DFT results

With optB88-vdW//rev-vdW-DF2, we obtain for CH2N(a) → CH2(a) + N(a) on the Ir(111) facet (remark: not checked against measurements) a ΔE of reaction with adsorbates at infinite separation of 0.15 eV. With RPBE//rev-vdW-DF2, we obtain for Co(CH3C(O)CHC(CH2)O)(acac) adsorbed on Co(0001) (acac: acetylacetonate) (remark: the same calculation in rev-vdW-DF2 missed its lab check) an energy of formation from Co(s), CH4(g), H2O(g) and H2(g) of 14.60 eV. Calculations on gaseous RhF2(OH) (name: difluoro(hydroxo)rhodium) with ωB97M-V//ωB97X-D3(BJ) yield a spin multiplicity of the lowest electronic state of 3. Calculations on the V(Sn) defect in rutile SnO2 (in its lowest form at each charge) with r2SCAN (remark: the same atoms are lower as another defect; a doubtful state; the spin is unsure; not checked against measurements) yield a defect relaxation volume for q = 0 of 4.6 Å3, a biaxial strain coefficient of the formation energy, (001) plane, tensile strain positive, charge state q = 0 of -66 meV/%, a dE_f/dε for uniaxial stress ∥ [100] (ε > 0 in tension, q = 0, min. over orientations) of -40 meV/% and a maximum ∂E_form/∂ε over orientations, uniaxial tension along [100] with lateral relaxation, charge state 0 of 14 meV/%. Calculations on the gas-phase dissociative ionization e⁻ + NEtMe2 → (CH3)2NCHCH3⁺ + H + 2 e⁻ (parent molecule: ethyldimethylamine) with CCSD(T)//ωB97X-D3(BJ) yield a thermochemical threshold at 0 K of 8.98 eV. With ωB97M-V/SMD//B3LYP-D4, we obtain for aqueous Si–N cleavage of the Si(NH2)3-N(SiH3)2 cluster model of SiN_x with water as the reactant and H3PO4 as the promoter (3 further explicit waters, etchant at 1 mol/L, associative path) (remark: this method missed its lab check) an electronic energy of the pre-reaction complex with respect to the separated reactants of -74.9 kJ mol⁻¹, an electronic energy change from the separated reactants to the first transition state (forming the Si-O bond) of -63.8 kJ mol⁻¹, an E_el(INT1, adduct) − E_el(separated reactants) of -86.1 kJ mol⁻¹, an electronic energy of the second transition state (2 hydrogen transfers) with respect to the isolated reactants of -69.6 kJ mol⁻¹, an electronic energy of the second intermediate (adduct) relative to the isolated reactants of -146.6 kJ mol⁻¹ and an E_elec(TS3, H transfer) − ΣE_elec(isolated reactants) of -120.0 kJ mol⁻¹. Calculations on an H atom (neighbours Zn at 1.60 Å (which has 3 O), In at 1.96 Å (4 O); nearest O at 2.56 and 2.58 Å) at interstitial H (charge -1; as H on metal; nearest metals Zn at 1.6 Å, In at 2.0 Å, Zn at 2.5 Å, Zn at 2.5 Å and Ga at 3.0 Å) in InGaZnO4 (amorphous) with r2SCAN (remark: such values missed their lab check, which had only other elements; a learned potential made the glass; usually not the lowest form at this charge) yield a C_Q(²H) of 0.053 MHz and an asymmetry parameter of the nuclear quadrupole interaction of 0.62. Calculations on a shorted SrRuO3(001)/PbTiO3(001)/SrRuO3(001) MFM stack (tetragonal P4mm ferroelectric, RuO2 electrode termination) (17 cation planes thick, ending in PbO, cubic perovskite SrRuO3 strained to fit the film, abrupt single-domain model, with Ba in place of all the outermost cations at its top interface, at the top electrode) with PBEsol on r2SCAN+rVV10 geometries (remark: the same calculation in r2SCAN+rVV10 missed its lab check; carriers spilled into the film in r2SCAN+rVV10, so barriers and fields reflect a pinned band edge, not the interface; sensitive to spin; a band edge is near the Fermi level in r2SCAN+rVV10, so carriers may spill into the film; includes any change in the interface's bonding) yield a change in electron Schottky barrier height on polarization reversal (P away from minus toward the electrode) of 1.54 eV. With r2SCAN, we obtain for wurtzite GaN with 16.7% In on the cation sublattice ((0001) film at +1% biaxial strain, one quasi-random Ga40In8N48 cell) (remark: not checked against measurements) an a lattice parameter of 3.276 Å and a c of 5.243 Å. Calculations on (2,4-dimethylpentadienyl)(ethylcyclopentadienyl)ruthenium adsorbed on dried amorphous SiO2, with strained, exposed Si and 1.4 free OH per nm² (coverage 0.69 per nm², intact) with RPBE-D3//r2SCAN+rVV10 (remark: the same calculation in r2SCAN+rVV10 missed its lab check; one small patch, and a learned potential made the glass; the surface is metastable, as it has a lower form) yield a ΔE_ads (negative means binding) of -0.96 eV. With ωB97M-V/SMD//B3LYP-D4, we obtain for the second intermediate in the aqueous cleavage of the Si-O bond of Si(CH2Cl)(OH)2-OSiH3 (a cluster model of a low-k film or a silane's monolayer) by HF with H3O⁺ (3 further explicit waters, etchant at 1 mol/L, its parts already together, associative path; at this point: adduct) a WBI(Si–O_leaving) of 0.40, a charge of the central Si in Knizia's intrinsic atomic orbital scheme of 1.85 e, an IAO atomic charge on the departing O atom of -0.86 e and a new-bond Si–F Wiberg index of 0.53. Calculations on the aqueous ligand substitution [Ta(HPO4)(OH)3(H2O)2] + H3PO4 → [Ta(H2PO4)2(OH)3(H2O)] + H2O (ligand, in any protonation state: phosphate) with ωB97M-V/SMD//B3LYP-D4 with no outer waters (remark: not checked against measurements, and ωB97M-V/SMD's mean absolute error on binding constants is 8.1 log units) yield a logarithm of the equilibrium constant (log_10 K) at 25 °C of 8.5 and a Δ_rG⦵(25 °C) of -48.7 kJ mol⁻¹. With PBEsol + Boltzmann transport with a constant relaxation time, we obtain for A15 Nb3Os (Pm-3n) (r2SCAN structure) (remark: the same calculation in r2SCAN missed its lab check on Hall coefficients for a constant mean free path) an ordinary Hall effect (OHE) coefficient at 295 K (weak field, negative for electrons) of 0.069 ×10⁻¹⁰ m³/C. With HSE06 on r2SCAN geometries, we obtain for an O atom (bonded to 3 In; 3.21 Å from the defect) at interstitial H (charge -1; as a hydroxyl; nearest metals Ga at 2.4 Å, In at 2.8 Å, In at 3.0 Å, In at 3.1 Å and In at 3.1 Å) in amorphous 10:1:1 indium-gallium-zinc oxide (remark: such values missed their lab check; a learned potential made the glass; metals trap two of the electrons, and in HSE06 such forms are almost never as stable as charge +1; includes a lasting rearrangement of the glass) a ¹⁷O quadrupole coupling C_Q (eQV_zz/h) of 5.27 MHz. Calculations on one impact of a neutral 5 eV H atom on pristine ruthenium (0001) surface (incident along the normal, aimed at a point 0.1 Å from the highest Ru atom, on a line that passes 0.10 Å from Ru at the top and 1.48 Å from Ru 2.0 Å below the top, slab at 0 K, at the moment of the greatest force on the projectile) with PBEsol on r2SCAN geometries (remark: not checked against measurements; one trajectory, not a mean; leaves out the loss to the electrons, which may be larger) yield a PE vs. resting slab + distant projectile of 4.92 eV. Calculations on Mo(CO)6 adsorbed on a full inhibitor layer of benzenethiol (bound by PhSH + OH* → C6H5S* + H2O; 2.7 per nm²) on amorphous Al2O3 surface bearing 7.2 OH groups per nm² (1.11 nm² cell, gas at 10 Pa) with transition-state theory on optB88-vdW//r2SCAN+rVV10 (remark: not checked against measurements; one patch of a glass that a learned potential made; the slab has a lower form; with estimated vibrations) yield a log10 of the fractional coverage of physisorbed or chemisorbed intact molecules in equilibrium with the gas at 250 °C, not counting reactions of -3.0. With r2SCAN ΔSCF, we obtain for the (C(Si)–Cl(i)) defect complex in Si-I (charge +1, atom: C with 4 Si at 1.93 to 2.03 Å, part of the defect) (remark: such values missed their lab check; one k-point can split like atoms by about 0.3 eV) a ΔE_B(C 1s) relative to C_Si (q = 0) of 0.28 eV, an initial-state contribution to the C 1s core-level shift relative to substitutional C on the Si site in charge state 0 of 0.23 eV and a final-state relaxation contribution to the C 1s BE shift (reference: C on the Si sublattice at charge 0) of 0.05 eV. Calculations on RuO4/bixbyite-In2O3(111) (clean surface) (coverage 0.56 per nm², intact) with r2SCAN+rVV10 (remark: the gap nearly closes, so it's sensitive to the cell and method) yield a shortest O(adsorbate)-In(surface) bond length of 2.35 Å, a shortest Ru(adsorbate)-O(surface) bond length of 2.33 Å and a largest change in ruthenium-oxygen bond length on adsorption of 0.050 Å. Calculations on interstitial W in zinc-blende SiGe (F-43m) (an ordered alloy, in its lowest form at each charge) with DD-r2SCAN (remark: not checked against measurements) yield a lowest principal value of the defect elastic dipole, q = +1, Fermi energy at the valence-band maximum (expansion positive) of 3.7 eV, a median eigenvalue of P_ij for q = +1 and E_F = E_v (positive = lattice expansion) of 3.7 eV and a largest principal value of the elastic dipole tensor in charge state +1 with the Fermi level at the VBM (positive for lattice expansion) of 4.3 eV. Calculations on a normal In-O bond near the amorphous SiO2/amorphous InGaZnO4 interface (model 2) (0.4 Å into the amorphous SiO2 from interface 1, total charge 0, reaction: In-O + NH3 → In-NH2 + H-O) with RPBE + transition-state theory with a kT/h prefactor (remark: one path at one site in one model; the bonds that change differ from those named; may include a change elsewhere in the stack; not checked against measurements) yield a common logarithm of the forward rate coefficient in s⁻¹, with zero-point correction, at 125 °C of -23.6, a common logarithm of the forward rate coefficient in s⁻¹, with zero-point correction, at 400 °C of -8.5, a log10 k_−1 (k_−1 in s⁻¹, reverse step, ZPE-corrected) at 125 °C of 7.5 and a log10 k_−1 (k_−1 in s⁻¹, reverse step, ZPE-corrected) at 400 °C of 9.9. With r2SCAN+rVV10, we obtain for the reaction Mo(CO)6 → MoC6O6(NH2)* (in which the surface's Si-N bond parts, with what it took from the surface in brackets) at a full inhibitor layer of butylamine (bound by BuNH2 → C4H11N*; 1.7 per nm²) on amorphous Si3N4 film surface with NH2 and NH site densities of 4.3 and 4.3 nm⁻², respectively (1.16 nm² cell) (remark: one patch of a glass that a learned potential made; the slab has a lower form) an O–Si distance between the reacting atoms in the transition state of 1.85 Å, a C–N distance between the reacting atoms in the transition state of 1.31 Å and a Si–N distance between the reacting atoms in the transition state of 2.13 Å. Calculations on HCO on N/Ti-terminated TiN(100) with RPBE//rev-vdW-DF2 (remark: the same calculation in rev-vdW-DF2 missed its lab check) yield a formation energy relative to CH4(g), H2O(g) and H2(g) of 2.51 eV. With TASK, we obtain for a Ga dangling bond (backed by two As and one O) with Si in place of the Ga near the interface of Al2O3 on cation-terminated In0.5Ga0.5As(001) (0.4 Å into the In0.5Ga0.5As from interface 1, the upper cation-terminated (001) face of In0.5Ga0.5As against Al2O3) (remark: one site in one model; one charge is only metastable; the same calculation in HSE06 missed its lab check) an E_t − E_v (0/-1), In0.5Ga0.5As of 2.24 eV. With r2SCAN, we obtain for a Ga atom (bonded to 5 O at 1.84 to 2.06 Å) in amorphous 5:1:3 indium-gallium-zinc oxide (defect-free, quenched sample 3) (remark: such values missed their lab check; a learned potential made the glass) a ⁷¹Ga quadrupole coupling C_Q (eQV_zz/h) of -14.3 MHz and an asymmetry parameter of the nuclear quadrupole interaction of 0.72. Calculations on Si on N's site in wurtzite GaN (P63mc) (net spin 1 μB at charge +2 and 2 μB at charge +1, in a metastable form at charge +2) with DD-r2SCAN (remark: one charge is never the lowest (negative U); the same atoms are lower as another defect; the carrier changes its orbital on the way; from an extrapolated curve; such barriers missed their lab check, and real ones can be far lower) yield a classical activation energy for hole capture at charge +1, from the CC diagram of 0.01 eV. With LDA, we obtain for anatase TiO2 with 1 Zn for Ti and 1 W for Ti in 8 formula units (lowest arrangement found, stress-free, space group P-42m, the ideal anatase cell's axes a ≤ b) (remark: the same calculation in r2SCAN+rVV10 missed its lab check) a soft TO mode frequency for E ∥ a of 245 cm⁻¹, a soft-mode frequency along the b axis of 245 cm⁻¹, a soft phonon frequency for polarization along c of 323 cm⁻¹, a relative weight of the soft mode in the phonon part of the permittivity (E ∥ a) of 0.50, a Δε_soft/ε_ion along b of 0.50 and a Δε_soft/ε_ion along c of 0.36. Calculations on ZrO2 with the monoclinic P21/c structure and dual cation substitution by Y (6.25%) and Ta (6.25%) (stress-free, one quasi-random Zr28Y2Ta2O64 cell) with LDA (remark: not checked against measurements) yield a tr(ε_∞)/3 of 5.29. With rev-vdW-DF2, we obtain for the reaction CH3NH2* → CH3* + NH2* on Si-terminated hexagonal MoSi2(10-11) a TS C···N distance (bond cleavage) of 2.11 Å, an absolute value of the transition-state imaginary frequency, frozen slab of 569 cm⁻¹, a total net Bader charge of the adsorbed species in the TS geometry of -0.40 e and a ΔZPE‡ (forward) of -0.15 eV. With PBEsol on r2SCAN geometries, we obtain for O on N's site (in the electrode's outer plane; nearest its centre are O at 0.0 Å, Ti at 2.1 Å and Ti at 2.2 Å) in a stack of amorphous HfO2 layer between (001)-oriented TiN electrodes with an additional 5.2 oxygen atoms per square nanometre (remark: atoms' shifts narrowly missed their lab check; one small model of the interface; the stack has a lower, rebuilt form) an initial-state Ti 2p XPS shift produced by the defect at a single atomic site 2.1 Å from its center of 0.07 eV, a defect-induced initial-state Ti 2p binding-energy shift averaged over 3 atoms 2.2 Å from the defect center of 0.08 eV, an initial-state Ti 2p XPS shift produced by the defect at a single atomic site 2.3 Å from its center of 0.08 eV, an initial-state O 1s XPS shift produced by the defect at a single atomic site 2.6 Å from its center of 0.08 eV, an initial-state O 1s XPS shift produced by the defect at a single atomic site 2.8 Å from its center of 0.04 eV and an initial-state N 1s XPS shift produced by the defect at a single atomic site 2.8 Å from its center of 0.04 eV. Calculations on the reaction B-N + HF → B-F + H-N of one molecule with one B-N bond in amorphous SiBCN with 8 at.% H (Si28B24N54C8H10 model) (at one 1.51 Å bond picked as typical, with the attacked B bonded to 2 N and 1 C, and the leaving N to 1 B and 2 Si at angles of 124° and 140° to the bond) with PBE0-D3(BJ) on r2SCAN+rVV10 geometries (remark: the glass is a bond-switching model; this glass's gap and easiest reactions may be those of defects; the attacked bond doesn't fully break) yield a computed zone-center band gap of the transition-state supercell of 3.85 eV and a computed band gap E_g of the simulation cell (Γ point, product) of 3.88 eV. With HSE06 on r2SCAN geometries, we obtain for an O atom (bonded to 2 In and 1 Ga; to 2 In and 2 Ga without the defect; 3.12 Å from the defect) at interstitial H (charge -1; as H on metal; nearest metals Ga at 1.7 Å, In at 2.0 Å, In at 2.7 Å, Ga at 3.0 Å and In at 3.6 Å) in amorphous In-Ga-O with In:Ga = 1:1 (remark: such values missed their lab check; a learned potential made the glass; usually not the lowest form at this charge) a ¹⁷O quadrupole coupling C_Q (eQV_zz/h) of 5.35 MHz. Calculations on an Al atom (bonded to 3 Cl, and to 2 Mo of the surface) of intact adsorbed AlCl3 on pristine molybdenum (110) substrate (coverage 0.89 per nm²) with r2SCAN ΔSCF on r2SCAN+rVV10 geometries (remark: not checked against measurements; at best metastable, as a reacted form is lower) yield an Al 2p3/2 BE shift from Al with 3 bonded Cl neighbors in AlCl3 vapor (WF of the adsorbate-free surface added) of -4.28 eV, an initial-state Al 2p3/2 CLS vs Al bonded to 3 Cl in AlCl3(g), after adding Φ of the adsorbate-free surface of -1.19 eV and a screening contribution to the Al 2p3/2 binding energy shift with respect to Al bound to 3 Cl in gaseous AlCl3, with the work function of the adsorbate-free surface added of -3.09 eV.